First-principles data

crystal & space group & case & theory & remark & computed band gap [eV] & measured \\
\hline
AgCo4 & I4/m, tetragonal & - & BEEF-vdW & - & 0.00 & - \\
V4PbSiN2 & P2/m & - & r²SCAN & - & 0.00 & - \\
Ag3Ga2AlSeS5 & P1, triclinic & - & r²SCAN & - & 1.72 & - \\
AuAg2Se2 & C2/m & - & r²SCAN & - & 0.00 & - \\
Pb5SnS6 & P2/m, monoclinic & P = 4.5 GPa & LDA & - & 0.00 & - \\
SnCo2SeS2 & C2/m & - & HSEsol+SOC & - & 0.00 & - \\
Sn4SiGe3 & R3m & - & GGA-PBEsol & - & 0.00 & - \\
Co4PtNi & P-6m2, hexagonal & - & LDA & - & 0.00 & - \\
AgAu7CuSn2 & Cm, monoclinic & [100] axis strained uniaxially by -1.5% & HSE06 & - & 0.00 & - \\
FeAu2In & Pmmm & -1.5% uniaxial strain along [100] & HSE03 & doubtful & 0.00 & - \\
Sc2In2P3F3 & C2 & +1.5% uniaxial strain along [010] & HSE06 & - & 1.25 & - \\
SrSiVSbO8 & P3, trigonal & - & r²SCAN & - & 3.64 & - \\
C2H6N10O2 & P-1, triclinic & P = 4.5 GPa & DD-r²SCANH & - & 5.68 & - \\
LiAgScAlSe4 & Ama2, orthorhombic & - & HSE06 & - & 1.32 & - \\
zinc-blende CoN & - & - & rMS-RPBEl & - & 0.00 & - \\
Pb4Ge3Sn & Cmm2 & +3% biaxial strain in the (100) plane & optPBE-vdW & - & 0.00 & - \\
Mo3SSe5 & Cm & +1.5% biaxial strain in the (001) plane, other dimensions held & rev-vdW-DF2 & - & 0.87 & - \\
Ag2IrBr6 & Fm-3m, cubic & fixed K2IrBr6 cell & HSE06 & - & 0.00 & - \\
Zr3Co8In & P3m1, trigonal & magnetic ordering: ferromagnetic & MS0 & - & 0.00 & - \\
C6H4F8N2O6 & P-1, triclinic & P = 1 GPa & HISS & - & 7.26 & - \\
BiSeBr & P21/m, monoclinic & fixed BiSeI cell & HSE06+D3 & - & 1.91 & unstrained BiSeBr (Pnma): optical gap = 1.54 eV (light polarised E perpendicular to c) \\
Cs3LuF6 & Fm-3m, cubic & - & HSE06 & - & 7.57 & - \\
PbReF6 & R-3, rhombohedral & - & HSE06 & - & 3.78 & - \\
Ta3Co7FeAl & P3m1 & - & PBEsol+SOC & - & 0.00 & - \\